Simulation summary

Formula	Space group	Theory	Result
NiAgAl₂	R3m	EAM (force field)	volume per atom 15.5 Å³/atom
rhombohedral BaTiO₃	-	HSE	wavenumber of the lowest-lying optical phonon at the Brillouin zone centre (negative if imaginary) 166.6 cm⁻¹
SnZr₃SeTe₇	Pm	r²SCAN	near-Fermi-level density of states (DOS, window half-width ≈ 0.4 eV) 0.254 states/eV per atom
Mg₂PtAg	Fm-3m	WC	near-Fermi-level density of states (DOS, window half-width ≈ 0.2 eV) 0.309 states/eV per atom; average v_F 10.62 10⁵ m/s